DFT (r2SCAN) gives SrNi3Ir2 [Cmcm] a site-projected magnetic moment of Ir of 0.27 Bohr magnetons.
r2SCAN+rVV10 shifted to the HSE06 gap predicts that triclinic Ag1 Br8 H2 Pu1 [P-1] has a calculated offset of the absorption onset above the band gap of 0.23 eV, a threshold energy for direct absorption of 10 per micrometer of 1.32 eV, an α_dir(589 nm) of 6.6 per μm and an ideal solar conversion efficiency of a 0.5 micron thick PV cell without phonon-assisted absorption of 22.7 %.
r2SCAN with spin–orbit coupling gives Ti4VRu3 [Pmmm] a magnetocrystalline anisotropy constant of 0.064 MJ/m³ and a magnetic anisotropy energy (MAE) of 0.047 meV per magnetic atom.
DFT (r2SCAN) gives tetragonal Cd1 Hf2 [I4/mmm] a PDOS(EF) of hafnium 5d orbitals per eV per atom of Hf of 0.62 and a PDOS(EF) of cadmium 4d orbitals per eV per atom of Cd of 0.007.